{"formula": "KRhSSe", "sg": "R3m", "xc": "WC", "E_f [eV per atom]": -0.76}